Calculated properties

Ca incorporated on the Si sublattice in 4H-silicon carbide (at the 2a Wyckoff position with 4 C nearest neighbours, average distance 1.88 Å) was studied in hybrid DFT (HSE06), where its d$_{min}$(Ca–C), q = +1 equals 2.24 Å, its Δr(Ca) from the lattice site, q = +1 equals 0.12 Å, its d$_{min}$(Ca–C), q = 0 equals 2.23 Å, its Δr(Ca) from the lattice site, q = 0 equals 0.21 Å, its d$_{min}$(Ca–C), q = -1 equals 2.23 Å and its Δr(Ca) from the lattice site, q = -1 equals 0.17 Å.